Simulation summary

SrNi₂Ge (P6₃/mmc)
functional: r2SCAN
spectral width of the hyperbolic region: 0.88 eV
CIE 1976 a,b chroma: 3
perceptual lightness L*: 73
a*: 1
b*: -3
smallest eigenvalue of the plasma frequency tensor: 1.62 eV